Calculated properties

r2SCAN predicts that C at the grain boundary of a Σ3 (112)[1-10] symmetric tilt bicrystal of fcc Cu (interstitial solute, N/A = 1.6 nm⁻²) has a d_min(C-Cu) of 1.99 angstrom, a net atomic charge of the C solute from Bader analysis of -1.02 e and a change in grain boundary normal expansion with respect to the clean boundary of 0.10 angstrom.